First-principles data

GeLaNRh (#129) by DFT (r2SCAN) -> shear modulus G 62.6 GPa, E 164 GPa, transverse contraction ratio 0.31, theoretical density 7.88 g/cc, bulk modulus −V(∂P/∂V) 141 GPa, Ranganathan–Ostoja-Starzewski anisotropy index 0.23
Ir2Mg3Sr2 (#12) by DFT (r2SCAN) -> shear modulus G 26.8 GPa, E 69.1 GPa, transverse contraction ratio 0.29, theoretical density 6.33 g/cc, bulk modulus −V(∂P/∂V) 53.6 GPa, Ranganathan–Ostoja-Starzewski anisotropy index 0.95
Al4Pt3Sr2Zn (#115) by DFT (r2SCAN) -> shear modulus G 24.0 GPa, E 66.3 GPa, transverse contraction ratio 0.38, theoretical density 7.79 g/cc, bulk modulus −V(∂P/∂V) 94.7 GPa, Ranganathan–Ostoja-Starzewski anisotropy index 0.41
Cu3Ga2O18Se6 (#14) by DFT (r2SCAN) -> shear modulus G 31.7 GPa, E 81.0 GPa, transverse contraction ratio 0.28, theoretical density 4.77 g/cc, bulk modulus −V(∂P/∂V) 58.0 GPa, Ranganathan–Ostoja-Starzewski anisotropy index 0.61
Mn3CoPt12 (P4/mmm) by DFT (r2SCAN) -> shear modulus G 90.8 GPa, E 241 GPa, transverse contraction ratio 0.33, theoretical density 17.9 g/cc, bulk modulus −V(∂P/∂V) 232 GPa, Ranganathan–Ostoja-Starzewski anisotropy index 0.40
Hf2Ni3CuAl2 (P3m1) by DFT (r2SCAN) -> shear modulus G 86.8 GPa, E 221 GPa, transverse contraction ratio 0.27, theoretical density 9.38 g/cc, bulk modulus −V(∂P/∂V) 163 GPa, Ranganathan–Ostoja-Starzewski anisotropy index 0.04
InSrY (#62) by DFT (r2SCAN) -> shear modulus G 19.9 GPa, E 50.4 GPa, transverse contraction ratio 0.26, theoretical density 4.69 g/cc, bulk modulus −V(∂P/∂V) 34.9 GPa, Ranganathan–Ostoja-Starzewski anisotropy index 0.73
Fe3GaMn (#11) by DFT (r2SCAN) -> shear modulus G 56.8 GPa, E 149 GPa, transverse contraction ratio 0.31, theoretical density 7.69 g/cc, bulk modulus −V(∂P/∂V) 132 GPa, Ranganathan–Ostoja-Starzewski anisotropy index 4.8
Sc4Ru2PdSn (R-3m) by DFT (r2SCAN) -> shear modulus G 40.9 GPa, E 111 GPa, transverse contraction ratio 0.35, theoretical density 7.00 g/cc, bulk modulus −V(∂P/∂V) 127 GPa, Ranganathan–Ostoja-Starzewski anisotropy index 0.67
Tl3W2Cl9 (P63/mmc) by r2SCAN+U+rVV10 -> shear modulus G 5.5 GPa, E 15.2 GPa, transverse contraction ratio 0.39, theoretical density 5.91 g/cc, bulk modulus −V(∂P/∂V) 22.3 GPa, Ranganathan–Ostoja-Starzewski anisotropy index 8.5
EuCuSF (P4/nmm) by DFT (r2SCAN) -> shear modulus G 37.4 GPa, E 96.5 GPa, transverse contraction ratio 0.29, theoretical density 6.78 g/cc, bulk modulus −V(∂P/∂V) 76.8 GPa, Ranganathan–Ostoja-Starzewski anisotropy index 0.30
Ag(O2)F (C2221) by DFT (r2SCAN) -> shear modulus G 6.2 GPa, E 17.0 GPa, transverse contraction ratio 0.38, theoretical density 4.57 g/cc, bulk modulus −V(∂P/∂V) 22.3 GPa, Ranganathan–Ostoja-Starzewski anisotropy index 4.5